Formula; Space group; System; Functional; Result
Cd₅S₂Se₃; R3m; -; HSE06; "a 4.269 angstrom; lattice parameter c 52.36 angstrom; calculated density 5.202 g/cm^3; mean distance to the closest neighbouring atom 2.598 angstrom; minimum interatomic distance 2.548 angstrom"
Sc₆P₂As₃Sb; C2/m; Ge_P, 1 in 6; r2SCAN; "a 16.95 angstrom; cell length b 3.883 angstrom; lattice parameter c 7.813 angstrom; average bond length at the dopant site (6 nearest neighbors) 2.750 angstrom; relative variation of the volume per atom 0.596 %"
Al₄PAsSb₂; Amm2; -; r2SCAN; "a 4.150 angstrom; cell length b 8.300 angstrom; lattice parameter c 11.77 angstrom"
HgZn₂S₃ (mercury zinc sulfide); Pmm2; -; HSE06; "a 3.933 angstrom; cell length b 11.86 angstrom; lattice parameter c 5.606 angstrom"